DFT-HSE06 predicts that interstitial H near the interface of SiO2 on relaxed Si0.25Ge0.75(001) (in Si₀.₂₅Ge₀.₇₅, 0.6 Å from interface 2, bonds to 2 Si in charge state +1, to 1 Si in charge state -1) (remark: one site in one model; shallow levels aren't counted; its rebonding leaves an atom further out short of a bond) has a stable charge with the Fermi level at the VBM of Si0.25Ge0.75 of 1 e and a stable charge with the Fermi level at the CBM of Si0.25Ge0.75 of -1 e.